Simulation summary

- LuOCl (P4/nmm): HSE06 calculated lowest direct bandgap 6.58 eV
- Rb3TlF6 (#148): HSE06 calculated lowest direct bandgap 5.92 eV